DFT results

Within DD-PBE0 on HSE06 geometries, Ta on Si's site in 4H-SiC [P63mc] (4H polytype, charge 0, spin 1/2, on the quasi-cubic site of Si, about C1 symmetry) (remark: not fully relaxed) is found to have a net spin on all the C atoms of 0.20 electrons, a net spin on all the Si atoms of 0.23 electrons and a net spin on all the Ta atoms of 0.57 electrons.